DFT results

Compound & Space group & Method & Result \\
\hline
Tl$_{3}$ScCr$_{2}$Se$_{6}$ & C2/m & r2SCAN & absolute value of the nuclear quadrupole coupling constant of chromium 1.22 MHz; highest Cr NQR frequency 0.612 MHz \\
NaInSnF$_{6}$ & P4$_{2}$nm & HSE06 & calculated bandgap 4.8 eV \\